First-principles data

compound  symmetry  case  theory  remark  result
orthorhombic Rb₂PdSSe  Imm2, No. 44  -  r2SCAN0  -  computed minimum direct band gap 3.534 eV
trigonal NbMoSeTe₃  P3m1, No. 156  (0001) plane strained biaxially by +3%, remaining dimensions unchanged  r2SCAN  -  magnetic moment 0.1 μB/atom
monoclinic YInSc₂Al₂N₆  Cm, No. 8  under +3% shear between [001] and [010]  r2SCAN  -  lowest zone-center optical phonon frequency (negative if imaginary) 134.3 cm-1; direction-averaged optical dielectric constant 7.541; orientationally averaged refractive index in the long-wavelength limit 2.746
tetragonal CsNaHgSe₂  I4̄m2, No. 119  -  HSE06  -  formation energy from the elements -0.9 eV atom⁻¹
hexagonal YRuGa  P6̄m2, No. 187  -  PET-OMAD-S (machine-learned potential)  -  C44 43.82 GPa; Hill-averaged Poisson ratio 0.350; longitudinal sound velocity vl (polycrystalline) 4.527 km/s; aggregate shear-wave velocity VS 2.172 km/s; θD^el 272.7 K
trigonal TiSnPtS₆  P3m1, No. 156  -  LDA  -  computed band-gap energy 0.3 eV
orthorhombic Mn₂FeNi  Pmm2, No. 25  -  SG4  -  aggregate shear-wave velocity VS 4.036 km/s; θD^el 618.0 K
trigonal RbMgSbI₆  P312, No. 149  at p = 8 GPa  vdW-DF-C09  without LO-TO splitting  highest optical phonon frequency at Γ 312 cm-1